Calculations on LaInGa [P-6m2] with rSCAN yield a N(E) within ~0.2 eV of E$_F$ of 0.487 states/eV per atom and a Fermi velocity averaged over the Fermi surface of 5.453 10⁵ m/s.